formula, space group, system, functional, remark, net magnetic moment of the vacancy supercell relative to the pristine supercell [μB]
sodium barium copper sulfide NaBa2Cu3S5, C2/m, neutral Cu vacancy (VCu), r²SCAN, -, 0.00
InGe2Te3, Immm, neutral Ge vacancy (VGe), r²SCAN+rVV10, -, 0.00
TaMoN2, Pmmn, neutral N vacancy, r²SCAN, -, 0.00
LaRh3Ga2, P6/mmm, neutral La vacancy, r²SCAN, -, 0.00
CaPd5As2, Immm, neutral Ca vacancy, r²SCAN, -, 0.00
Er2GeS, I41/amd, neutral S vacancy (VS), r²SCAN, 4f moments left out, 0.00
terbium iron ruthenium silicide Tb2FeRuSi2, P-4m2, neutral Fe vacancy (VFe), r²SCAN+rVV10, 4f moments left out, -2
bismuth palladium oxide BiPd3O6, Cmmm, neutral O vacancy (VO), r²SCAN, -, 0.00